DFT results

formula	space group	case	functional	remark	result
GaN	P63mc	(10-10) surface plane, wurtzite structure, 19.3 Å slab, relaxed in the 1×1 cell, cut between atomic planes 1.84 Å apart, with Ga and N outermost on both sides, for the N atom 0.88 Å below the outermost atom	DFT (r2SCAN)	-	outward displacement from the ideal bulk position 0.01 angstrom; displacement parallel to the surface from the ideal bulk site 0.01 angstrom; QTAIM atomic charge -1.59 e; nearest N–Ga separation 1.901 angstrom
B33 ZrPd	-	r2SCAN structure, axes a < c < b	LAK	the lattice has imaginary phonons at 295 K in one or more functionals	specific Sharvin conductance, (001) plane 0.354 ×10¹⁵ S/m²; specific Sharvin conductance, (100) plane 0.455 ×10¹⁵ S/m²; specific Sharvin conductance, (010) plane 0.412 ×10¹⁵ S/m²; specific Sharvin conductance, (110) plane 0.453 ×10¹⁵ S/m²; specific Sharvin conductance, (101) plane 0.452 ×10¹⁵ S/m²; specific Sharvin conductance, (011) plane 0.365 ×10¹⁵ S/m²
gas-phase reaction SiI3OH → SiI2O + HI	-	-	optB88-vdW//PBE0-D3(BJ)	the same calculation in ωB97M-V missed its lab check on main-group barriers; the saddle lies below the separated products	activation enthalpy at 298 K (one step) 190.0 kJ/mol
(111)-oriented TiN terminated by a full monolayer of fluorine instead of the next plane of nitrogen	-	reaction F* + H2 → H* + HF, 0.93 nm² cell	r²SCAN+rVV10	-	d(H–Ti) of the new bond in the product 1.98 angstrom
amorphous SiO2 with an OH coverage of 4.1 nm⁻²	-	etch step (*O)2SiF(OH) + HF(g) + H2O(g) → (*O)SiF2(OH) + *OH + H2O(g) (HF breaking the Si-O back bond, with H2O as the proton's relay), at a site where one Si atom starts bonded to F at 1.59, O at 1.59, O at 1.61, O at 1.63 Å, 1.45 nm² cell	rev-vdW-DF2//r²SCAN+rVV10	r2SCAN+rVV10 missed its lab check on barriers; one patch of a glass that a learned potential made; one site of one small amorphous model; the reference surface relaxed to a lower form; the surface is metastable, as it has a lower form	activation energy from an intermediate 0.44 eV; energy of the transition state relative to the isolated reactants -0.75 eV; reverse reaction barrier with an intermediate as the initial state 0.37 eV
hydroxylated m-ZrO2(-111) surface (4.5 bridging OH/nm²)	-	reaction O-H* + MoO2Cl2 → O-MoO2Cl* + HCl at a full inhibitor layer of aniline (bound by aniline + OH* → C6H6N* + H2O; 2.3 per nm²), 1.33 nm² cell	r²SCAN+rVV10	not checked against measurements; the separated products may be too high	overall reaction energy, separated reactants to separated products -0.27 eV
N_O in amorphous In-Ga-Zn-O (In:Ga:Zn = 1:3:2)	-	at an O site originally bonded to Ga at 1.79 Å, Zn at 1.94 Å, Zn at 2.10 Å, In at 2.41 Å	HSE06 (relaxed in HSE06)	a learned potential made the glass; not checked against measurements, and a related check on crystals missed; one site in one model; includes a lasting rearrangement of the glass	(+/0) CTL below the CBM 0.84 eV; (+/-) CTL above the VBM 1.91 eV; (+/0) CTL above the VBM 2.01 eV
4H-SiC(0001):H	-	reaction H* + H* → H2(g) (recombinative desorption) at two neighbouring top atoms (Si-H and Si-H), 0.98 nm² cell	HSE06-D3(BJ)//r²SCAN+rVV10	not checked against measurements; a structure isn't fully relaxed; its electronic state is in doubt	reaction energy to the adsorbed products, before desorption 3.31 eV; product desorption energy 0.06 eV
Si27C18O45H54 model of organosilicate glass (SiCOH) with a methyl-to-silicon ratio of 2:3	-	reaction Si-O + HF → Si-F + H-O of one molecule with one Si-O bond, at one 1.61 Å bond picked as typical, with the attacked Si bonded to 4 O, and the leaving O to 2 Si at an angle of 145° to the bond, in the product	r²SCAN+rVV10	the glass is a bond-switching model	leaving-group distance d(Si–O_lg) at the attacked Si 3.43 angstrom; Si–F distance (attacked atom to the molecule's F) 1.59 angstrom; internuclear distance r from the transferred H to the F of the attacking molecule 2.62 angstrom; separation between the departing oxygen and the hydrogen being transferred 0.97 angstrom
(010)-oriented monoclinic HfO2 between two (001)-oriented TiN electrodes	-	Hf atom (bonded to 5 O at 1.99 to 2.34 Å and 1 F at 2.18 Å; bonded to the added F; 5.4 Å into the monoclinic HfO2(010) from the electrode's outer plane) at F on O's site (4.4 Å into the monoclinic HfO2(010) from the electrode's outer plane) in a stack	DFT (r2SCAN)	one small model of the interface; the stack has a lower, rebuilt form; includes a wider rearrangement of the stack	hafnium net charge from Bader partitioning of the ground-state density 2.72 e
reaction TiCpCl3(g) + 12 Al(CH3)2Cl(g) → Al3Ti(s) + 6 Al(CH3)Cl2(g) + 3 AlCl(g) + 5/2 C2H2(g) + 18 CH3(g)	-	-	CCSD(T) with measured sublimation enthalpies and rev-vdW-DF2's formation energy of the solid	-	change in enthalpy on reaction, ΔH, at 298 K 40.30 eV
PdF4	Fdd2	-	RPBE//rev-vdW-DF2	not checked against measurements; counts from a falsely ferromagnetic state of an element	Gibbs formation energy at 200 °C under 1 bar F2, from solid Pd, harmonic phonons -0.747 eV atom⁻¹; Gibbs formation energy at 300 °C under 1 bar F2, from solid Pd, harmonic phonons -0.682 eV atom⁻¹; Gibbs formation energy at 400 °C under 1 bar F2, from solid Pd, harmonic phonons -0.618 eV atom⁻¹
AlMe3 adsorbed on AlN(10-10), with one F on each top Al and one H on each top N	-	coverage 1.08 per nm², intact	r²SCAN+rVV10	-	length of the shortest adsorbate-to-surface Al-F bond 2.02 angstrom; largest change in aluminum-carbon bond length on adsorption 0.023 angstrom
gas-phase dissociative ionization e⁻ + IrCp(CO)(NMe3) → IrCp(CO)⁺ + NMe3 + 2 e⁻	-	-	ωB97M-V//ωB97X-D3(BJ)	not checked against measurements	thermodynamic threshold (T = 0 K) 8.62 eV
beta-Si3N4	P63/m	C on N's site next to C on Si's site, charge -1, on the N site with 3 Si at 1.73 to 1.74 Å, atom: Si with 3 N at 1.73 to 1.75 Å and 1 C at 1.81 Å, 1.8 Å from the defect	HSE06 ΔSCF on r²SCAN geometries	such values missed their lab check; the frozen core may make Si's shifts 10 to 20% too large	ΔBE(Si 2p) vs. defect-free bulk -1.05 eV
gas-phase dissociative ionization e⁻ + Ru(CO)3(thf) → Ru(CO)3 + THF⁺ + 2 e⁻	-	thf: tetrahydrofuran	r²SCAN-D4//ωB97X-D3(BJ)	not checked against measurements	thermodynamic threshold (T = 0 K) 10.25 eV
gaseous Si(OEt)4	-	name: tetraethoxysilane (TEOS)	binary-encounter-Bethe (BEB) theory on Hartree-Fock orbitals with an ωB97M-V threshold	not checked against measurements	total electron-impact ionization cross section Q_ion(100 eV) 28.8 Å²; total electron-impact ionization cross section Q_ion(200 eV) 23.7 Å²; total electron-impact ionization cross section Q_ion(500 eV) 14.2 Å²; total electron-impact ionization cross section Q_ion(1000 eV) 8.70 Å²
amorphous In-Ga oxide (In:Ga = 3:1)	-	O atom (bonded to 4 In; 2.52 Å from the defect) at an O vacancy holding one H (charge -1; as H on metal; the missing O was bonded to 4 In; nearest metals Ga at 1.6 Å, In at 2.2 Å, In at 2.3 Å, In at 2.6 Å and In at 3.7 Å)	DFT (r2SCAN)	such values missed their lab check; a learned potential made the glass; it may ionize in a larger cell; metals trap two of the electrons, and in HSE06 such forms are almost never as stable as charge +1	nuclear quadrupole coupling constant C_Q of ¹⁷O 3.00 MHz; quadrupolar asymmetry 0.59
bare (-111) surface of monoclinic HfO2	-	Hf atom (in Cl3Hf; bonded to 3 Cl, and to 2 O of the surface) of the adsorbed product of the step HfCl4 → HfCl3* + Cl*, coverage 0.76 per nm²	HSE06 ΔSCF on r²SCAN+rVV10 geometries	its lab check passed, but had no case like this; its calibration, in a metal, may not carry over; the product may have lower forms; less sure for a transition metal in a compound	EB(Hf 4f7/2) (adsorbate-free surface E_vac = 0, calibrated to one experimental line) 22.25 eV
isolated Ni adatom at the A step of stepped Ru(0001) (square microfacet)	-	-	transition-state theory on RPBE with PBEsol's prefactor	the same calculation in r2SCAN+rVV10 missed its lab check on barriers	terrace diffusion hop rate per path at 25 °C 9.3e+07 s⁻¹; terrace diffusion hop rate per path at 100 °C 7.7e+08 s⁻¹; terrace diffusion hop rate per path at 250 °C 8.6e+09 s⁻¹; terrace diffusion hop rate per path at 400 °C 3.3e+10 s⁻¹
the aqueous cleavage of the Si-Ge bond of Si(OH)3-GeH3 (a cluster model of SiGe) by water	-	3 further explicit waters, in pure water, associative path	PBE0-D3(BJ)/SMD//B3LYP-D4	this method missed its lab check; ωB97M-V's barriers for Ge and SiGe are far above those from measured etch rates	Gibbs free energy barrier at 25 °C (largest rise from the reactants or any preceding minimum) 76.4 kJ/mol; log10(k_Eyring/s⁻¹) per bond at 25 °C in pure water -0.6
antipolar orthorhombic (Pbca) ZrO2 with Ce on 12.5% of the cation sites, with the dopants clustered on neighbouring sites	-	stress-free, Zr28Ce4O64 cell	DFT-LDA	-	smallest pseudocubic lattice constant 5.045 angstrom; second-longest pseudocubic lattice parameter 5.085 angstrom; maximum pseudocubic lattice parameter 5.239 angstrom
the gas-phase reaction SbMe2(NMe2) → SbMe2 + NMe2	-	-	r²SCAN-D4//PBE0-D3(BJ)	not checked against measurements	bond dissociation enthalpy at 298 K 196.2 kJ/mol
Si	Fd-3m	under a constant hydrostatic pressure of 8 GPa, in shear on (111) along [11-2], other stresses relaxed, stress and strain counted from the hydrostatic state	RPBE	-	τ_true at shear strain γ = 1.4% 0.76 GPa; τ_true at shear strain γ = 3.5% 1.84 GPa; τ_true at shear strain γ = 7% 3.44 GPa; τ_true at shear strain γ = 10.5% 4.65 GPa; τ_true at shear strain γ = 14% 5.45 GPa; τ_true at shear strain γ = 17.5% 6.04 GPa
H interstitial in an Pt(111)/amorphous ZrO2/Pt(111) stack	-	2.2 Å from the electrode's outer plane at interface 1, 9.9×10¹³ per cm²	DFT (PBEsol)	one site in one model; includes a wider rearrangement of the stack; its own relaxation would lower it; not checked against measurements	defect formation energy for electrons exchanged with the electrode Fermi level, with respect to H2 molecules -0.67 eV
gas-phase dissociative ionization e⁻ + toluene → Ph⁺ + CH3 + 2 e⁻	-	-	r²SCAN-D4//ωB97X-D3(BJ)	-	thermodynamic threshold (T = 0 K) 12.25 eV
WNi4	I4/m	r2SCAN structure	LAK + Boltzmann transport with a constant mean free path	not checked against measurements	orbital contribution to the transverse MR ratio (3-axis avg., B·λ = 100 T·nm) 0.85 %; orbital contribution to the transverse MR ratio (3-axis avg., B·λ = 1000 T·nm) 24 %; orbital Δρ/ρ (B ∥ I, three-axis average, Bℓ = 100 T nm) 0.34 %; orbital Δρ/ρ (B ∥ I, three-axis average, Bℓ = 1000 T nm) 15 %
PhMe adsorbed on Mo(110)	-	-	detailed balance with unit sticking on optB88-vdW//rev-vdW-DF2	the same calculation in rev-vdW-DF2 missed its lab check on binding energies	log₁₀ of the desorption rate coefficient in s⁻¹ at 200 °C -7.2; log₁₀ of the desorption rate coefficient in s⁻¹ at 300 °C -2.7; log₁₀ of the desorption rate coefficient in s⁻¹ at 400 °C 0.4
one excess Ru atom in amorphous carbon hydrogenated to 36 at.% H	-	charge 0, mean over cells' lowest sites	r²SCAN+rVV10 on r²SCAN geometries	not checked against measurements; the glass is a bond-switching model; the glass settled further in some cells	formation energy in the Ru-rich limit (bulk Ru reference) 2.59 eV; solution energy relative to a free Ru atom -4.08 eV
P42/nmc tetragonal Hf0.5Zr0.5O2, Ba on 3.12% of cation sites, compensating O vacancies on 1.56% of O sites	-	clamped to the polar phase's (001) plane at +2% biaxial strain, in its own lowest orientation, one quasi-random Zr16Hf15BaO63 cell	DFT (PBEsol)	not checked against measurements; the tetragonal cell is distorted, and is tetragonal only on average	calculated Eg (counting any defect levels) 4.1 eV
an isolated pair of neutral Kr and La atoms	-	lowest electronic state found, spin-unrestricted	scalar-relativistic r²SCAN	-	⟨S²⟩(R = 0.8 Å) 0.76; ⟨S²⟩(R = 0.9 Å) 0.76; ⟨S²⟩(R = 1 Å) 0.76; ⟨S²⟩(R = 1.1 Å) 0.77; ⟨S²⟩(R = 1.2 Å) 3.76; ⟨S²⟩(R = 1.3 Å) 0.85
InGaZnO4 in the amorphous state	-	Zn atom (neighbours O at 1.91, 1.98, 1.98 and 2.09 Å; nearest metal Zn at 2.98 Å; 2.79 Å from the defect) at interstitial H (charge +1; as a hydroxyl; nearest metals In at 2.4 Å, In at 2.7 Å, Zn at 2.8 Å, Ga at 2.8 Å and In at 2.9 Å)	HSE06 ΔSCF on r²SCAN geometries	not checked against measurements; a learned potential made the glass; without the cell's charged background, about 0.2 eV higher per unit of positive charge	core-electron binding energy shift ΔCEBE of Zn 2p from the Zn mean in the defect-free film 0.21 eV